Computed values

| compound | space group | case | method | result |
|---|---|---|---|---|
| (Hf<sub>x</sub>Ta<sub>1−x</sub>)<sub>2</sub>Si (x = 0.25) | I4/mcm | random-alloy phase | r2SCAN meta-GGA | enthalpy of mixing 10.2 meV atom⁻¹; regular solution parameter Ω 0.082 eV per shared site; mass density 13.01 g/cc; excess volume over the linear Vegard interpolation between end members -0.4 % |
| C<sub>1−x</sub>Si<sub>x</sub> (x = 0.031) | Fd-3m | random-alloy phase | r2SCAN meta-GGA | enthalpy of mixing 116.3 meV atom⁻¹; regular solution parameter Ω 3.899 eV per shared site; mass density 3.51 g/cc; excess volume over the linear Vegard interpolation between end members 0.0 % |
| CaBiRu<sub>2</sub>O<sub>7</sub> | Fd-3m | random-alloy phase | r2SCAN meta-GGA | enthalpy of mixing -45.8 meV atom⁻¹; regular solution parameter Ω -1.008 eV per shared site; net spin magnetic moment per atom 0.00 Bohr magnetons per atom; mass density 6.94 g/cc; excess volume over the linear Vegard interpolation between end members -0.3 % |
| GaSe<sub>1−x</sub>S<sub>x</sub> (x = 0.25) | P6<sub>3</sub>/mmc | random-alloy phase | r2SCAN+rVV10 | enthalpy of mixing 3.5 meV atom⁻¹; regular solution parameter Ω 0.038 eV per shared site; mass density 4.75 g/cc; excess volume over the linear Vegard interpolation between end members 0.4 % |